Calculated properties

We ran PBEsol on MoZrHf$_{2}$N$_{4}$ (Pmmm, no. 47) and found that its mean density of states in a window of roughly ±0.2 eV centred on E$_{F}$ is 0.407 states/eV per atom, its polycrystalline shear modulus in the Voigt-Reuss-Hill approximation is 124.2 GPa, its aggregate Young's modulus Y (VRH) is 326.5 GPa, its VRH Poisson's ratio is 0.314, its longitudinal acoustic velocity (polycrystalline average) is 6.394 km/s and its polycrystalline transverse sound velocity is 3.330 km/s.

We ran r²SCAN-L on Ti2AuNi3Al2 (P-4m2) and found that its mean density of states in a window of roughly ±0.2 eV centred on E$_{F}$ is 0.794 states/eV per atom.

When Ba3Zn2As4 (C2/m) (on the lattice of Ba3Zn2P4) is calculated with PBEsol, the mean density of states in a window of roughly ±0.2 eV centred on E$_{F}$ is 0.102 states/eV per atom.

We ran HSE12s on ordered Sn$_{0.3}$Si$_{0.7}$ (I-4m2, no. 119) (-0.5% isotropic strain within the (001) plane) and found that its mean density of states in a window of roughly ±0.2 eV centred on E$_{F}$ is 0.081 states/eV per atom, its strain-induced change in total energy is 0.546 meV per atom and its direction-averaged in-plane stress σ$_{ip}$ (positive for tension) is -0.725 GPa.